DFT results

Calculations on trigonal BaYHO2 (No. 154) with DFT-r2SCAN yield a bulk modulus B0 of 88 GPa.
With DFT-r2SCAN, we obtain for trigonal Fe10Al6B (No. 162) a crystallographic density Dx of 5.85 g cm⁻³, an energy relative to competing phases of 120 meV atom⁻¹, a cohesive energy per atom of 4.50 eV per atom and a N(EF) of 0.54 per eV per atom.
With r2SCAN+rVV10, we obtain for the trigonal NaLi11CuAu5Sn6(0001) surface (No. 156) a surface formation energy of 0.45 J/m2.
Calculations on the (0001) surface of Hf3Ti2N6 (P63/mmc) with DFT-r2SCAN yield a WF of 4.16 eV.
With DFT-r2SCAN, we obtain for orthorhombic MgRe2N4 (No. 58) a formation energy per atom of -0.55 eV per atom.
With DFT-r2SCAN, we obtain for Ag8Mo3O12(AsO4) (P-4m2) (remark: the magnetic order is undecided) a largest local moment of 0.11 Bohr magnetons, a spontaneous magnetization of 0.03 T and an absolute spin polarisation at the Fermi level of 83 %.
With DFT-r2SCAN, we obtain for the monoclinic Lu5CdSc5SiO18(110) surface (No. 7) a surface formation energy of 1.26 J/m2.
Calculations on monoclinic Li6Sn8SbBr24 (No. 15) with HSEsol (remark: the magnetic order is undecided) yield a largest local moment of 0.33 Bohr magnetons, a spontaneous magnetization of 0.00 T and a ferromagnetic stabilization energy relative to the lowest competing magnetic order of 0.0 meV per magnetic atom.
With DFT-r2SCAN, we obtain for TiMnIrAl (I-4m2) a volume per atom of 14.4 Å³/atom.
With DFT-r2SCAN, we obtain for monoclinic Cs2Cu4ScReTe4Se4 (No. 5) a crystallographic density Dx of 4.93 g cm⁻³, an energy relative to competing phases of 152 meV atom⁻¹ and a cohesive energy per atom of 3.59 eV per atom.
With DFT-r2SCAN, we obtain for the orthorhombic Mn8CoNiPt6(111) surface (No. 65) a surface formation energy of 1.77 J/m2.
With DFT-r2SCAN, we obtain for KY6Si7 (Cmcm) a magnetization M of 0.00 μB/atom.